At the HSE06@PBE level, GaBO2S (Ima2, no. 46) (+3.6% shear deformation between [010] and [001]) shows a computed minimum direct band gap of 3.407 eV.
According to LDA, Mo2Se3Te (Pmn21) (remark: doubtful: it includes the strain energy of another functional's geometry) has a ΔEf of -0.61 eV atom⁻¹.
According to SevenNet-0 (machine-learned potential), Sr2ZrRuO6 (I4/m, no. 87) (at p = 1.5 GPa) has an average volume per atom of 13.3 Å3/atom.
According to PBE0@PBE, ZrPbS4 (P3m1, no. 156) has a computed band gap Eg of 1.51 eV.